First-principles data

[r2SCAN] Ca2Rh2Cd (space group Immm): electronic DOS at the Fermi energy = 0.57 per eV per atom
[r2SCAN] Ca2Os2Ge2C (space group C2/m): electronic DOS at the Fermi energy = 0.33 per eV per atom
[r2SCAN] Ca3PdGe3 (space group Cmcm): electronic DOS at the Fermi energy = 0.34 per eV per atom
[r2SCAN] Lu2Ni3Si5 (space group Ibam): electronic DOS at the Fermi energy = 0.24 per eV per atom
[r2SCAN] Pd3Ga7 (space group Im-3m): electronic DOS at the Fermi energy = 0.20 per eV per atom
[r2SCAN] La2Pt4Al5 (space group Fmmm): electronic DOS at the Fermi energy = 0.34 per eV per atom
[r2SCAN] NiCu5Zn2 (space group Pbam): electronic DOS at the Fermi energy = 0.37 per eV per atom
[r2SCAN] V2Si (space group Pnma): electronic DOS at the Fermi energy = 0.51 per eV per atom